* amorphous Si3N4 surface terminated with 4.3 NH2 and 4.3 NH per nm², etch step (*N)3Si(NH2) + HF(g) + NH3(g) → (*N)3SiF + NH3(g) + NH3(g) (HF replacing NH2, with NH3 as the proton's relay), Si site with initial Si-N bond lengths of 1.72, 1.75, 1.77 and 1.77 Å, cleavage of the 1.72 Å bond, 1.16 nm² surface cell: transition-state theory on HSE06-D3(BJ)//r2SCAN+rVV10 (remark: r2SCAN+rVV10 missed its lab check on barriers; a lower adsorbed state, with the proton already passed, may exist; a proton is already shared or passed in the adsorbed state; its edge-sharing tetrahedra may be unusually reactive; one patch of a glass that a learned potential made; one site of one small amorphous model; the surface is metastable, as it has a lower form) common logarithm of the rate coefficient in s⁻¹ for crossing the barrier from the adsorbed state at 25 °C -11.2, common logarithm of the rate coefficient in s⁻¹ for crossing the barrier from the adsorbed state at 250 °C -1.1, common logarithm of the rate coefficient in s⁻¹ for crossing the barrier from the adsorbed state at 600 °C 4.3
* SrAu2Sn2 (space group P4/nmm), geometry optimized at the r²SCAN level: r2SCAN + SOC + Boltzmann transport with a constant mean free path (remark: not checked against measurements) [ρ(B) − ρ(0)]/ρ(0) (orbital, B ⊥ J, mean of three axes, Bλ = 100 T nm) 2.8 %, [ρ(B) − ρ(0)]/ρ(0) (orbital, B ⊥ J, mean of three axes, Bλ = 1000 T nm) 65 %, orbital LMR at B × MFP = 100 T nm (mean of three axes) 1.1 %, orbital LMR at B × MFP = 1000 T nm (mean of three axes) 17 %
* amorphous oxide with a metal composition of In:Ga:Zn = 1:2:1, In atom (with a share of the trapped electrons; neighbours O at 2.19, 2.25, 2.25, 2.28 and 2.31 Å; nearest metal Ga at 2.76 Å; 1.67 Å from the defect) at an O vacancy (charge 0; the missing O was bonded to 1 In, 2 Ga and 1 Zn; nearest metals Ga at 1.6 Å, In at 1.7 Å, Ga at 2.5 Å, Zn at 2.6 Å and In at 3.8 Å): HSE06 ΔSCF on r2SCAN geometries (remark: not checked against measurements; a learned potential made the glass) XPS chemical shift ΔEb of the In 3d level relative to its mean in the defect-free film -0.43 eV
* metal-insulator-metal stack (monoclinic HfO2(001), TaC(001) electrodes), Hf atom (bonded to 5 O at 2.06 to 2.45 Å and 1 C at 2.20 Å; 2.3 Å into the monoclinic HfO2(001) from the electrode's outer plane) in a stack: LAK ΔSCF on r2SCAN geometries (remark: atoms' shifts narrowly missed their lab check; one small model of the interface; a final state screened by an electron from the metal, up to 1 eV under the poorly screened one; the oxide's binding energies are probably too high) ΔEB(Hf 4f) relative to HfF4 vapor (solid referred to the Fermi level, vapor to the vacuum level) -8.72 eV